Calculated properties

Within rev-vdW-DF2, BaAu2GaGe (I-4m2) is found to have a lowest Γ-point phonon frequency excluding acoustic modes (imaginary reported as negative) of 58.31 cm^-1.

ordered InSeBr0.5I0.5 (Cm) (on the lattice of In2Te2BrI) was studied in PET-OMat-S+D3(BJ) (machine-learned potential), where its lowest Γ-point phonon frequency excluding acoustic modes (imaginary reported as negative) equals 23.46 cm^-1.

Within PBEsol, ordered Cu2ZnSi0.5Ge0.5S4 (Pm) (on the lattice of Cu4Cd2SiGeS8) is found to have a lowest Γ-point phonon frequency excluding acoustic modes (imaginary reported as negative) of 65.37 cm^-1.

Zr3VN4 (Pmm2) was studied in SevenNet-0 (machine-learned potential), where its lowest Γ-point phonon frequency excluding acoustic modes (imaginary reported as negative) equals 111.1 cm^-1.

Within HSE06, ordered Ga0.25Al0.75As0.25Sb0.75 (Amm2) (at 4 GPa) is found to have a lowest Γ-point phonon frequency excluding acoustic modes (imaginary reported as negative) of 44.39 cm^-1.

ordered Sn1.5Si1.5Pb (Amm2) (at 1 GPa) was studied in PBEsol, where its lowest Γ-point phonon frequency excluding acoustic modes (imaginary reported as negative) equals 11.58 cm^-1.

Within r²SCAN, SrAg2Al3 (P6/mmm) is found to have a lowest Γ-point phonon frequency excluding acoustic modes (imaginary reported as negative) of 97.75 cm^-1.

B2NP (P-4m2) was studied in HSE06, where its lowest Γ-point phonon frequency excluding acoustic modes (imaginary reported as negative) equals 433.3 cm^-1.

SrPbF4 (R-3m) was studied in PBEsol, where its lowest Γ-point phonon frequency excluding acoustic modes (imaginary reported as negative) equals 67.34 cm^-1, its direction-averaged optical dielectric constant equals 2.835, its orientation-averaged phonon thermal conductivity at 300 K equals 2.474 W/(m K), its in-plane (⊥ c) lattice thermal conductivity at 300 K equals 2.600 W/(m K), its phonon thermal conductivity along the c-axis at 300 K equals 2.223 W/(m K) and its orientation-averaged phonon thermal conductivity at 300 K for isotopically pure material equals 2.475 W/(m K).

Within MACE-MPA-0 (machine-learned potential), WMoIrAl (F-43m) is found to have a lowest Γ-point phonon frequency excluding acoustic modes (imaginary reported as negative) of 103.8 cm^-1.

Within PBEsol, CrB-type YCo (Cmcm) is found to have a lowest Γ-point phonon frequency excluding acoustic modes (imaginary reported as negative) of 109.5 cm^-1.

Within PBEsol, CrSn4 (Im-3m) (on the lattice of CrAl4) is found to have a lowest Γ-point phonon frequency excluding acoustic modes (imaginary reported as negative) of -78.80 cm^-1.